Computed values

formula & symmetry & case & theory & formation energy [eV] \\
\hline
PdYBC & P4/nmm, No. 129 & neutral Pd_{Y}, 32-atom cell, from the pure elements & r2SCAN+rVV10 & 5.12 \\
CaSr2SbBr3 & P4/mmm, No. 123 & neutral Ca_{Sr}, 28-atom cell, from the pure elements & r2SCAN meta-GGA & 0.23 \\